Computed values

- interstitial H defect in the near-interface region of model 2 of the SiO2/Si(001) stack, 1.2 Å into the Si from interface 1, bonded to 2 Si at charge +1, bonded to 1 O at charge -1: HSE06 (remark: one site in one model; this method missed its lab check) isotropic Si-29 hyperfine coupling of the atom with the most spin (charge state 0) -188.0 MHz
- Si on C's site near the interface of nitrided SiO2 on 4H-SiC(11-20), 6.8 Å into the 4H-SiC from interface 2, at a site bonded to 4 Si: HSE06 (remark: one site in one model; this method missed its lab check) isotropic Si-29 hyperfine coupling of the atom with the most spin (charge state +2) 0.2 MHz